Simulation summary

formula & symmetry & case & method & remark & net magnetic moment μ [μB per atom] \\
\hline
TiWMoCo & Imm2 & uniaxial strain ∥ [010]: +1% & SCAN+rVV10 & - & 0.34 \\
AuFeClBr3 & P1 & - & HSE06+D3 & - & 0.00 \\
CuTaVO6 & P-1 & P-1 order with 67% unlike pairs & HSE06 & not the ground state & 0.11 \\
Pb2Cr3As2O2 & I-4m2 & -1% biaxial strain in the (001) plane & LDA & - & 0.38 \\
MnPd2Pt9 & P4/mmm & same cell size and shape as MnCo2Pt9 & HSE03 & doubtful & 0.72 \\
Rb2LiCrI6 & P-3m1 & (0001)-plane biaxial strain: -0.75% & HSE06 & - & 0.30 \\
VCrMnGe & F-43m & - & LDA & - & 0.00 \\
H4Pb2CuO4I2 & P4mm & - & TASK & - & 0.08 \\
C14H22CuN4 & P-1 & - & M06-SX & - & 0.02 \\
Fe3PtNi4 & Pmmm & +0.5% uniaxial strain along [100] & PBEsol & - & 1.37 \\
TiCr2VC2 & P63/mmc & same cell size and shape as TiCr2AlC2 & PBEsol & doubtful & 0.06 \\
ScTi4Tl5 & P4/mmm & - & r²SCAN & doubtful: the cells may be in different spin or electronic states, so their differences needn't come from the stated change & 0.07 \\
BaMoPO6 & P312 & - & PBEsol & - & 0.11 \\
Na2BiFeO4 & P2/m & - & PBEsol & - & 0.00 \\
VSn2PtSe8 & P3m1 & uniaxial strain ∥ [0001]: -0.8% & r2SCAN+rVV10 & - & 0.10 \\
FeCuBi2O6 & R3 & - & PBEsol & not the ground state & 0.30 \\